According to HISS, a thin film exposing the (11-20) face of TaWC2 (t ≈ 7 Å, outermost Ta atoms replaced with Ti) has a calculated VBM–CBM gap of 0.00 eV.
At the DFT-r2SCAN level, a neutral O vacancy (Vac_O) (site 1 of 2) in MgV2HfO6 in R3, No. 146 (40 atoms/cell) shows an average outward displacement of the defect's nearest neighbors of -0.020 Å and a greatest distance moved by any host atom of 0.082 Å.